r2SCAN predicts that substitutional S on the C site at a perfect screw dislocation in SiC (silicon carbide) [F-43m] (Burgers vector 1/2⟨110⟩, line along ⟨110⟩, core structure: glide set, reconstructed with a double period, one defect per 12.3 Å of line) (remark: this method missed its lab check in Si) has an E_b to the dislocation (q = +2, E_b > 0 attractive) of 0.85 eV.
HSE06 on r²SCAN geometries predicts that gold interstitial at the 30° Shockley partial in Si (silicon) [Fd-3m] (Burgers vector 1/6⟨112⟩, line along ⟨110⟩, glide plane (111), core structure: glide set, with its core atoms paired along the line, one defect per 15.4 Å of line) (remark: the same calculation in r2SCAN missed its lab check) has an E_b to the dislocation (q = +1, E_b > 0 attractive) of 1.44 eV, an E_b to the dislocation (q = 0, E_b > 0 attractive) of 1.84 eV and an E_b to the dislocation (q = -1, E_b > 0 attractive) of 1.88 eV.
HSE06 on r²SCAN geometries gives a vacancy on the As sublattice at the Ga core of the perfect 60° dislocation in GaAs (gallium arsenide) [F-43m] (Burgers vector 1/2⟨110⟩, line along ⟨110⟩, glide plane (111), core structure: glide set, with a 5/7 ring and a single period, one defect per 16.0 Å of line) (remark: the same calculation in r2SCAN missed its lab check in Si; includes the potential of a charged line, which depends on the cell) a defect–dislocation binding energy at midgap E_F, q = -1 at the core and q = +1 in the bulk, positive for attraction of 2.03 eV, an E_b to the dislocation (q = +1, E_b > 0 attractive) of 1.37 eV and an E_b to the dislocation (q = -1, E_b > 0 attractive) of 2.27 eV.